DFT results

MnO [I-4m2] (-0.75% biaxial strain in the (001) plane) was studied in SevenNet-0 (machine-learned potential) (remark: doubtful: it relaxed to a cell whose proportions differ from the given one's by over 8%), where its strain energy equals 0.383 meV atom⁻¹ and its mean in-plane stress (negative in compression) equals -0.577 GPa.
Within PET-OMAD-S (machine-learned potential), Hf$_2$SnSiO$_8$ [#119] (-1.5% biaxial strain in the (001) plane) is found to have a strain energy of 6.016 meV atom⁻¹ and a mean in-plane stress (negative in compression) of -5.581 GPa.
Within DFT-LDA, Sb$_2$Te$_3$ [#166] (-1.5% biaxial strain in the (0001) plane) is found to have a strain energy of 3.429 meV atom⁻¹ and a mean in-plane stress (negative in compression) of -1.178 GPa.
Ge3Si3N8 [R-3m] (+2.4% uniaxial strain along [0001], other dimensions held) was studied in PET-OMAD-S (machine-learned potential), where its strain energy equals 9.820 meV atom⁻¹ and its uniaxial normal stress (compression negative) equals 14.19 GPa.
Within r²SCAN, γ′-Cu$_3$Al (-3% biaxial strain in the (001) plane, other dimensions held) (remark: doubtful) is found to have a strain energy of 26.22 meV atom⁻¹.
Sn$_2$STe [#6] (+1.5% biaxial strain in the (010) plane) was studied in GGA-PBEsol, where its strain energy equals 2.074 meV atom⁻¹ and its mean in-plane stress (negative in compression) equals 0.832 GPa.
Within r²SCAN, Pb10S9Se [C2/m] (+1.5% uniaxial strain along [001]) is found to have a strain energy of 1.163 meV atom⁻¹ and a uniaxial normal stress (compression negative) of 0.960 GPa.
RhCo$_3$ [#187] (+3.6% uniaxial strain along [0001], other dimensions held) was studied in PET-OMat-S (machine-learned potential), where its strain energy equals 16.07 meV atom⁻¹ and its uniaxial normal stress (compression negative) equals 11.75 GPa.
Within MACE-MPA-0 (machine-learned potential), IrPdGeSi [#6] (-2.4% biaxial strain in the (100) plane) is found to have a strain energy of 15.98 meV atom⁻¹ and a mean in-plane stress (negative in compression) of -7.113 GPa.
HfZr$_2$O$_6$ [#5] (-2.4% uniaxial strain along [100]) was studied in PET-OMat-S (machine-learned potential), where its strain energy equals 1.194 meV atom⁻¹ and its uniaxial normal stress (compression negative) equals -0.596 GPa.
Sn$_2$GeSi [#6] (-2% uniaxial strain along [001]) was studied in GGA-PBE, where its strain energy equals 3.841 meV atom⁻¹ and its uniaxial normal stress (compression negative) equals -2.048 GPa.
Within EAM (force field), Ag$_2$CuAl$_2$ [#71] (+1% biaxial strain in the (001) plane) (remark: doubtful: it relaxed to a cell whose proportions differ from the given one's by over 8%) is found to have a strain energy of 1.744 meV atom⁻¹ and a mean in-plane stress (negative in compression) of 1.741 GPa.
Within CHGNet 0.3.0 (machine-learned potential), a nanosheet of Ba$_3$SnO$_4$ (-1% uniaxial strain along a shortest lattice vector) (remark: doubtful: it relaxed to a cell whose proportions differ from the given one's by over 8%) is found to have a strain energy of 0.389 meV atom⁻¹ and a σ$_{2D}$ (uniaxial, tensile positive) of -0.278 N/m.
Rh$_6$B$_2$Sn$_5$ [#189] (+0.8% uniaxial strain along [11-20]) was studied in SevenNet-l3i5 (machine-learned potential), where its strain energy equals 0.344 meV atom⁻¹ and its uniaxial normal stress (compression negative) equals 0.813 GPa.
YBaCuFeO$_5$ [#99] (+1.5% uniaxial strain along [001]) was studied in MACE-MPA-0 (machine-learned potential) (remark: doubtful: it relaxed to a cell whose proportions differ from the given one's by over 8%), where its strain energy equals 0.802 meV atom⁻¹ and its uniaxial normal stress (compression negative) equals 1.262 GPa.
In$_4$Te$_2$SeS [#119] (+3% biaxial strain in the (001) plane) was studied in GGA-PBEsol (remark: doubtful), where its strain energy equals 13.24 meV atom⁻¹.
Within GGA-PBEsol, cubic perovskite SrNbO3 [Pm-3m] (-2.25% biaxial strain in the (001) plane, other dimensions held) is found to have a strain energy of 20.51 meV atom⁻¹ and a mean in-plane stress (negative in compression) of -12.15 GPa.
Within PET-OMat-S (machine-learned potential), YNbO$_4$ [#4] (-3% biaxial strain in the (001) plane) is found to have a strain energy of 21.77 meV atom⁻¹ and a mean in-plane stress (negative in compression) of -9.586 GPa.
Within Tersoff (force field), SiGe [#8] (+3% uniaxial strain along [100]) is found to have a strain energy of 7.323 meV atom⁻¹ and a uniaxial normal stress (compression negative) of 3.390 GPa.
V$_{12}$AlSn$_3$ [#47] (+2.25% biaxial strain in the (100) plane) was studied in r²SCAN (remark: doubtful), where its strain energy equals 8.619 meV atom⁻¹.
Within DFT-LDA, SiO$_2$ [#227] (+1.2% uniaxial strain along [111]) is found to have a strain energy of 1.521 meV atom⁻¹ and a uniaxial normal stress (compression negative) of 2.387 GPa.
Within CHGNet 0.3.0 (machine-learned potential), ScAlN2 [C2/m] (-1.6% biaxial strain in the (010) plane) is found to have a strain energy of 6.017 meV atom⁻¹ and a mean in-plane stress (negative in compression) of -5.972 GPa.
MgZn$_3$O$_4$ [#25] (-0.8% uniaxial strain along [100]) was studied in PET-OMat-S+D3(BJ) (machine-learned potential), where its strain energy equals 0.276 meV atom⁻¹ and its uniaxial normal stress (compression negative) equals -0.931 GPa.
Within EAM (force field), W$_4$Mo [#12] (+2.4% biaxial strain in the (100) plane, other dimensions held) is found to have a strain energy of 37.24 meV atom⁻¹ and a mean in-plane stress (negative in compression) of 14.79 GPa.